Calculated properties

According to rev-vdW-DF2, H₂(ads) on θ-CuAl₂(001) (Al-term., 7.5 I/nm² preadsorbed) (simulation cell of 1.46 nm² in the surface plane) (remark: the surface itself rearranges; may include a further rebuilding of the surface) has a Bader net charge Q_ads of -0.01 e, a work function change upon adsorption, ΔΦ of 0.00 eV and a highest unscaled harmonic adsorbate frequency ω_max of 4271 1/cm.

According to optB86b-vdW on r2SCAN geometries, Sc on the Al site in AuAl₂ (purple plague) in Fm3̄m, #225 (remark: not checked against measurements) has a defect formation energy of dissolved Sc, chemical potentials fixed by bulk Sc and bulk Al of -0.16 eV.

According to transition-state theory with Eckart tunneling on r2SCAN-D4//ωB97X-D3(BJ), the bimolecular oxidative-addition reaction between Mo(CO)₅(g) and H₂S(g) producing MoH(SH)(CO)₅(g) (remark: the same calculation in ωB97M-V missed its lab check on rates; overstated, as the saddle lies below the reactants; may be far slower at low pressure) has a log10 of the bimolecular rate constant in cm³/(molecule·s) at 100 °C (high-pressure limit) of -13.3, a log10 of the bimolecular rate constant in cm³/(molecule·s) at 200 °C (high-pressure limit) of -13.2, a log10 of the bimolecular rate constant in cm³/(molecule·s) at 300 °C (high-pressure limit) of -13.0 and a log10 of the bimolecular rate constant in cm³/(molecule·s) at 400 °C (high-pressure limit) of -12.9.

According to ωB97X-D3(BJ), the gas-phase abstraction Ru(Me-amd)2(CO)2 + OH → Ru(CH3NC(CH2)NCH3)(Me-amd)(CO)2 + H2O (Me-amd: N,N'-dimethylacetamidinate) has a doublet TS entropy relative to isolated reactants (T = 298 K, p = 1 bar) of -144.3 J/(mol K) and a ΔZPVE from the separated reactants to the doublet TS of -4.7 kJ mol⁻¹.

According to transition-state theory on rev-vdW-DF2 with r2SCAN+rVV10's prefactor, a single Ga adatom on uncoated GaAs(110) (remark: the same calculation in r2SCAN+rVV10 missed its lab check on barriers; only a scale, as the barrier is under 3 kT) has a per-path rate constant for hopping in the lowest-barrier direction at 250 °C of 9e+10 s⁻¹ and a per-path rate constant for hopping in the lowest-barrier direction at 400 °C of 1.7e+11 s⁻¹.

At the HSE06 hybrid DFT level, diffusion of the Ge interstitial or interstitialcy along the Σ5 (001) twist grain boundary in diamond-cubic Si (with charge 0) (remark: not checked against measurements) shows a segregation energy ΔE_seg measured from the same defect in the bulk Si lattice (negative = attractive) of -1.74 eV.

At the r2SCAN+rVV10 level, SiMe2(NMe2)2 adsorbed on hydroxylated bixbyite In2O3(111), with 3.4 bridging OH per nm² (non-dissociative adsorption, θ = 0.56 nm⁻²) shows an adsorption-induced deformation energy of the surface of 0.14 eV, an energy cost of distorting the adsorbate from its free geometry to its adsorbed geometry of 0.28 eV, a ΔE_int of the deformed adsorbate and slab of -1.55 eV and a nonlocal dispersion contribution to the adsorption energy of -0.52 eV.

At the HSE06 hybrid DFT level, a NH₂-treated Ga dangling bond (N3 back-bonded) near the SiO₂/Al₀.₂₅Ga₀.₇₅N interface on the polar faces (in Al₀.₂₅Ga₀.₇₅N, 0.6 Å from the metal-polar Al₀.₂₅Ga₀.₇₅N(0001)/SiO₂ interface (no. 1)) (remark: one site in one model; the site was built around H, so may be tight; a lower structure may be missing; its depth differs with its charge; not checked against measurements) shows a binding energy (positive if bound) relative to a free NH₂ radical, charge +1 before and after of 1.12 eV.

At the PW6B95-D3(BJ)//ωB97X-D3(BJ) level, the pre-reactive complex of the abstraction YCl₃ + SiCl₃ → YCl₂ + SiCl₄ in the gas phase (multiplicity: doublet) (remark: not checked against measurements) shows an enthalpy relative to the separated reactants at 298 K of -73.3 kJ mol⁻¹.

At the RPBE level, a single Hf atom adsorbed on Pd(100) (remark: the same calculation in r2SCAN+rVV10 missed its lab check on barriers; the program warned about an electronic state; the slab's magnetism may be an artefact) shows a lowest hopping diffusion barrier of 1.325 eV and an Ea for exchange with a surface atom of 0.371 eV.

At the r2SCAN on r2SCAN+rVV10 geometries level, an N atom (in C3H11AlN; bonded to 3 C and Al) of reacted AlH3(NMe3) (split into C3H11AlN (on Mo) and H (on Mo)) on bare Mo(110) (coverage 0.89 per nm²) (remark: other products may be lower; the hole is probably overscreened in this small cell) shows a Bader charge of N with the core hole (hole charge included) of -1.23 e and an adsorbate's uptake of Bader electrons in response to core ionisation (overstates the charge transfer) of 0.69.

At the PBEsol on r2SCAN geometries level, Ca on Si's site in Ni2Si in Pnma (rich limits set by the pure elements or spontaneous vacancies, ignoring other compounds) (remark: not checked against measurements) shows a dissolution energy of Ca from bulk Ca (Ni-rich) of 1.06 eV and a dissolution energy of Ca from bulk Ca (Si-rich) of 2.93 eV.

According to r2SCAN ΔSCF on r2SCAN+rVV10 geometries, a surface N atom (bonded to 2 H and Ga, and to Mo of the adsorbate; donating an H bond to N; level with the adsorbate-free surface's top heavy atom) beside intact adsorbed MoO2Cl2 on GaN(101̄0) fully covered with Ga-NH₂ and N-H groups (one NH₂ per top Ga, one H per top N) (areal coverage of 1.01 per square nanometer) (remark: its lab check passed, but had no case like this) has a N 1s core-level binding energy (CLBE, from the surface's pre-adsorption vacuum level, aligned to one measured peak) of 402.73 eV, a nitrogen 1s core-electron binding energy shift (ΔCEBE) from the same level in the substrate of 1.66 eV, an initial-state contribution to the N 1s core-level shift relative to the substrate peak of 0.56 eV and a final-state contribution to the N 1s core-level shift relative to the substrate peak of 1.10 eV.

At the r2SCAN+rVV10 level, a short-circuited ZrB₂(0001)/Ga₀.₆₇Sc₀.₃₃N(0001)/ZrB₂(0001) capacitor with a wurtzite film and Zr-terminated electrodes (t = 8 cation planes, ordered alloy with the scarcer cation in zigzag chains, ZrB₂ (AlB₂ structure) with in-plane lattice set to the film's, uniformly polarized) (remark: not checked against measurements; an interface reacted; carriers spilled into the film in r2SCAN+rVV10, so barriers and fields reflect a pinned band edge, not the interface) shows an internal electric field along the film normal (positive along the polarization) of 11.0 MV/cm.

At the r2SCAN with a full core hole level, an O atom (neighbours Zn at 1.92 Å (which has 4 O), Ga at 1.95 Å (4 O), In at 2.19 Å (5 O), In at 2.46 Å (6 O); 2.85 Å from the defect) at an O vacancy (charge 0; the missing O was bonded to 1 In and 2 Ga; nearest metals Ga at 1.6 Å, In at 1.7 Å, Ga at 2.2 Å, Zn at 2.9 Å and In at 3.1 Å) in non-crystalline In–Ga–Zn oxide with [In]:[Ga]:[Zn] = 2:3:1 (remark: such values missed their lab check; a learned potential made the glass) shows an O K-edge onset energy relative to that of the same atom in the defect-free cell of -0.09 eV and an O K-edge XAS spectral centroid relative to that of the same atom in the absence of the defect of 0.06 eV.

According to HSE06 on r2SCAN geometries, P-4m2 GaAlAs₂ with 6.8×10²⁰ Be atoms/cm³ occupying 6.25% of the Ga positions (neutral dopants arranged periodically in an ordered alloy, fixed undoped r2SCAN cell, without spin-orbit interaction) (remark: this method missed its lab check) has a band-filling shift of the absorption edge for as many holes in the rigid bands of the dopant-free host of 0.254 eV, an optical m* (undoped host, RBA, same hole density p) of 0.470 m_0 and a ħω_p (unscreened, undoped host in the RBA, equal hole density) of 1.42 eV.

At the r2SCAN meta-GGA level, C-site S at an a-type TED in SiC (silicon carbide) in P6₃mc, #186 (4H, Burgers vector b = 1/3⟨11-20⟩, dislocation line ∥ [0001], (11̄00) glide plane, most stable core found, one defect every 10.1 Å along the dislocation) (remark: this method missed its lab check in Si; may not be converged with the cell's size; a better reconstructed core would probably bind less) shows a dislocation binding energy for a Fermi level 0.69 eV above the valence band maximum, positive if attractive of 3.52 eV and a dislocation binding energy for a Fermi level 1.38 eV above the valence band maximum, positive if attractive of 4.64 eV.

According to r2SCAN+rVV10, wurtzite ZnO with Cd on 8.33% of the cation sites ((0001) film at 0% biaxial strain, one quasi-random Zn44Cd4O48 cell, uniform polarization reversal through the layered hexagonal structure) (remark: this method missed its lab check; real films switch at far lower fields) has an intrinsic coercive field for forward switching, from the steepest slope of the energy path of 28.0 MV/cm and a homogeneous-switching coercive field from the path's steepest slope, backward of 28.0 MV/cm.

At the DD-PBE0 on HSE06 geometries level, Re on Mg's site in MgO in Fm-3m (charge +2, spin 3/2, about Oh symmetry, nucleus: Re with 6 O at 2.04 Å, part of the defect and with the most spin) (remark: transition-metal guests' couplings missed their lab check; the orbital term is left out, and may be large) shows an anisotropic ¹⁸⁷Re hyperfine constant b (A∥ = a + 2b) of 0.00 MHz.

According to DFT (PBEsol), W-for-Ir substitution at the coincidence-site-lattice interface of IrAl(110) with O-terminated α-quartz SiO₂(0001) (1 solute per 1.27 nm², 10:6 surface unit cell match, twist angle 0°, SiO₂ strain 1.4% and -0.6%) (remark: not checked against measurements; an idealized interface, with no sites tried inside the SiO2; the partner has distorted) has a segregation energy at the most stable site, relative to a substitutional site in bulk IrAl (negative = favorable segregation) of -2.79 eV.

According to rev-vdW-DF2//r2SCAN+rVV10, the etch step (*C)3CH + F(g) → (*C)3C• + HF(g) (F• taking H) on diamond(111) surface, 1 ML H (one per top C atom) (lateral cell area of 0.88 nm²) (remark: not checked against measurements) has an E_rxn, isolated reactants to isolated products of -1.77 eV, an energy of the adsorbed products relative to the separated reactants, before desorption of -2.25 eV and a ΔE_des of the gaseous product of 0.48 eV.

At the LAK on r2SCAN geometries level, an In atom (bonded to 5 O at 2.09 to 2.22 Å) (the lower in coupling of 2 such) in a-In-Ga-O (cation ratio In:Ga = 3:1) (undefected host, quenched structure no. 6) (remark: such values missed their lab check, which had only other elements; a learned potential made the glass) shows a ¹¹⁵In NQCC (C_Q) of 148 MHz.

At the HSE06 on r2SCAN geometries level, a Ga atom (bonded to 6 O; 3.79 Å from the defect) at an O vacancy (charge +2; the missing O was bonded to 3 In and 1 Ga; nearest metals In at 2.4 Å, In at 2.5 Å, In at 2.5 Å, Ga at 2.5 Å and Ga at 3.2 Å) in non-crystalline In–Ga–Zn oxide with [In]:[Ga]:[Zn] = 1:4:1 (remark: such values missed their lab check; a learned potential made the glass; includes a lasting rearrangement of the glass) shows a ⁷¹Ga quadrupolar coupling constant C_Q of -6.7 MHz.

At the PBEsol ΔSCF on HSE06 geometries level, an O atom (bonded to 3 Hf at 2.04 to 2.16 Å; 5.1 Å from the defect's centre; 5.8 Å into the amorphous HfO2 from the other interface) at an O vacancy (charge -2; spin moment 2 μB; 5.1 Å into the amorphous HfO2 from the interface) in a stack of a-HfO₂ on a-Al₂O₃ (remark: atoms' shifts narrowly missed their lab check; one small model of the interface; includes a wider rearrangement of the stack) shows a contribution of initial-state effects to the oxygen 1s XPS shift compared with the same atom without the defect of -0.27 eV and a final-state relaxation contribution to the O 1s BE shift vs. the same atom with no defect of -0.04 eV.

According to r2SCAN ΔSCF on r2SCAN+rVV10 geometries, a Co atom (in C12H10Co2O6; bonded to 5 C and Co, and to O of the surface) of reacted dicobalt hexacarbonyl tert-butylacetylene (rearranged) on clean monoclinic HfO₂(1̄11) surface (areal coverage of 0.76 per square nanometer) (remark: its lab check passed, but had no case like this; its calibration, in a metal, may not carry over; other products may be lower; less sure, as electrons probably drifted into a level that the hole pulls down; less sure for a transition metal in a compound) has a Co 2p3/2 core-level binding energy (CLBE, from the surface's pre-adsorption vacuum level, aligned to one measured peak) of 786.72 eV.

At the LAK on r2SCAN geometries level, a Zn atom (bonded to 5 O; 2.88 Å from the defect) at two interstitial H from a split H2 (charge 0; as one H on metal and a hydroxyl; the metals nearest to either H are Zn at 1.6 Å, Ga at 2.4 Å, Zn at 2.5 Å, Ga at 2.6 Å and Zn at 2.7 Å) in low-density amorphous structure of InGaZnO₄ at 5.53 grams per cubic centimetre (remark: such values missed their lab check; a learned potential made the glass; the sign means little, as η is near 1) shows a ⁶⁷Zn NQCC (C_Q) of -17.4 MHz.

At the r2SCAN-D4/SMD//B3LYP-D4 level, HF₂⁻-mediated Ge–O bond scission in the GeO₂ model cluster Ge(OH)₃-OGe(OH)₃ in water (no further explicit solvent waters, etchant at 1 M, associative pathway) (remark: this method missed its lab check; the vibrations don't confirm a saddle; with so few waters the separated reactants lie too high, so the etchant seems too reactive) shows a ΔG_TS2 (Ge-O breaking + H transfer, T = 25 °C, relative to the free reactants) of 4.1 kJ mol⁻¹.

At the r2SCAN+rVV10 level, the band of the symmetric N-C stretch of CH3 bonded to N (one mode per cell) at the reacting site after the step SiMe3(NMe2) → SiMe3* + NMe2* on bare monoclinic ZrO2(-111) (1.3 nm² cell) (remark: not checked against measurements; the product may have lower forms) shows an infrared band strength per cell for out-of-plane polarisation of 1.1 km/mol.

According to optB88-vdW//rev-vdW-DF2, O₂ adsorbed on Ru(101̄5) precovered with 2.4 Me-amd per nm² (1.69 nm² cell, Me-amd: N,N'-dimethylacetamidinate) (remark: the same calculation in rev-vdW-DF2 missed its lab check on clean surfaces; an adsorbed state may be short-lived; it may split as it lands; the clean surface's cell may differ in width) has a shift in adsorption energy vs. the clean surface (positive if weaker) of 0.49 eV.

According to binary-encounter-Bethe (BEB) theory on G0W0 levels//ωB97X-D3(BJ), gaseous ZnMe(tBu) (name: (tert-butyl)(methyl)zinc) (remark: not checked against measurements) has a total ionisation cross section σ_ion for 10 eV electrons of 0.272 Å², a total ionisation cross section σ_ion for 12 eV electrons of 0.831 Å², a total ionisation cross section σ_ion for 15 eV electrons of 2.68 Å², a total ionisation cross section σ_ion for 20 eV electrons of 6.73 Å², a total ionisation cross section σ_ion for 30 eV electrons of 12.5 Å² and a total ionisation cross section σ_ion for 50 eV electrons of 17.2 Å².

According to PBEsol on HSE06 geometries, Nb on the Si site in beta-silicon nitride (charge -1, spin 1, about Cs symmetry, nucleus: Si with 4 N at 1.67 to 1.73 Å, 3.18 Å from the atom with the most spin) (remark: the isotropic part lacks core polarization) has a ²⁹Si Fermi contact term of -17.4 MHz and an axial spin-dipolar term b of the ²⁹Si A-tensor (A∥ = a_iso + 2b) of -1.19 MHz.

At the PBEsol + non-self-consistent spin-orbit coupling on rescaled r2SCAN geometries level, a free-standing 0.46 nm diameter [0001] nanowire of Ta2N in P-3m1 (6 atoms per repeat, as Ta4N2, 300 K, current along the wire) (remark: not checked against measurements; run without spin, though it may be magnetic) shows a G_ball of 2.10 G₀, a ballistic electrical conductance divided by cross-section area of 1.00 ×10¹⁵ S/m², a (G_bal/A)/(G_bal/A)_bulk of 1.17 and an electrical conductivity normalized to the bulk value for the same constant relaxation time of 0.384.